Calculated properties

DD-PBE0 on HSE06 geometries run on wurtzite aluminum nitride [P63mc], Zr substituting for Al (Zr_Al), charge 0, spin 1/2, about Cs symmetry, nucleus: Al with 4 N at 1.85 to 1.90 Å, 3.2 Å from the atom with the most spin, mean of 2 alike (remark: the sign means little, as η is near 1) finished: quadrupole coupling eQVzz/h of ²⁷Al = 2.24 MHz